La3KGeTe3 [I4132] by r2SCAN+rVV10 -> theoretical density 5.43 g/cc, E_compound − E_competing phases 28 meV/atom, cohesive energy per atom 4.74 eV/atom
Cr4Al2O9 [P321] by DFT-HSE06 -> calculated E_g (direct) 4.77 eV, theoretical density 4.87 g/cc, E_compound − E_competing phases 10 meV/atom
YCu4O8 [P-1] by DFT-r2SCAN -> shear modulus G 38 GPa, E 97 GPa
MgLa2Si2 [P4/mbm] by DFT-r2SCAN -> theoretical density 4.66 g/cc, E_compound − E_competing phases -53 meV/atom, cohesive energy per atom 4.51 eV/atom, total density of states (TDOS) at E_F 0.37 per eV per atom
CaSrBaH2S2 [I4mm] by DFT-r2SCAN -> theoretical density 3.37 g/cc, E_compound − E_competing phases 71 meV/atom, cohesive energy per atom 3.97 eV/atom
Na3ScCl6 [P1] by derived from HSE06, and from the study of self-trapping (r2SCAN+rVV10, with the carrier's self-interaction removed), with any spin-orbit correction -> calculated bandgap with any SOC correction, minus the depth of the hole polaron level 2.23 eV
AlGa2BaLiN4 [P42/m] by r2SCAN+rVV10 -> magnetic moment per atom 0.0 μB per atom
HgPd9Na2 (113) surface [P4/mmm] by DFT-r2SCAN -> specific surface energy 1.0 J/m2
In4AsP3 [P63mc] by r2SCAN+rVV10 -> bulk modulus K 68 GPa
Pt2NiSc [P4/mmm] by DFT-r2SCAN -> bulk modulus K 198 GPa
Nb5TaC6 [C2/m] by DFT-r2SCAN -> magnetic moment per atom 0.0 μB per atom
Ga4Ni (001) surface [I4/mmm], sites: 1 by RPA, on RPBE's structures (remark: relaxed again to a volume 8% larger than its try's) -> hydrogen adsorption energy in the random phase approximation 0.14 eV
Ni6TiZr [P63/mmc] by DFT-r2SCAN -> calculated band gap E_g 0.0 eV
Ti2FeHg2 [I4/mmm] by DFT-r2SCAN -> volume 17 Å³/atom
Sn5Ca2Te8 [P4/mmm] by DFT-r2SCAN -> bulk modulus K 40 GPa
Hf2ZrC2N [P63/mmc] by DFT-r2SCAN -> magnetic moment per atom 0.0 μB per atom
Ir2Nd2BaH12Te [P-3m1] by DFT-r2SCAN (remark: 4f levels left out) -> calculated band gap E_g 2.2 eV
Zn35Sr18Si3P34 [P3m1] by LAK -> ΔE_f -0.8 eV/atom
Bi3GdO6 [C2/c] by DFT-r2SCAN -> theoretical density 8.09 g/cc, E_compound − E_competing phases 25 meV/atom, cohesive energy per atom 4.69 eV/atom
Mg2WO6 [C2/c] by r2SCAN+U -> bulk modulus K 113 GPa
MoW7Se16 [P-6m2] by DFT-HSE06 -> calculated electronic band gap E_g with SOC included 1.40 eV
Nb3Al4O14 [P-1] by DFT-r2SCAN (remark: the magnetic order is undecided) -> magnetic moment per atom 0.0 μB per atom
SrMg5Zn12N12 [P-31m] by r2SCANh -> volume 11 Å³/atom
Sn3Ir5Ru3Ta8Li3Ge5 [R3m] by DFT-r2SCAN -> magnetic moment per atom 0.0 μB per atom
Al3NiTa2 [R-3m] by DFT-r2SCAN -> volume 15 Å³/atom
ScAlF6 [R-3] by DFT-r2SCAN -> calculated E_g (direct) 7.52 eV
WMg3N4 [Pnma] by DFT-r2SCAN -> theoretical density 4.94 g/cc, E_compound − E_competing phases 24 meV/atom, cohesive energy per atom 5.08 eV/atom
CuAg15P16N32 [I-4] by r2SCANh -> volume 11 Å³/atom
RhPt5Cu2Al2 [Amm2], (113) surface by DFT-r2SCAN -> specific surface energy 1.9 J/m2
Tl2Zr2Hf2C3 [R-3m], no spin by DFT-r2SCAN -> ΔE_f -0.8 eV/atom
AlNi2Si2 [P-3m1] by DFT-r2SCAN -> ΔE_f -0.4 eV/atom
Zr3TeSe [I4mm] by r2SCAN+rVV10 -> bulk modulus K 66 GPa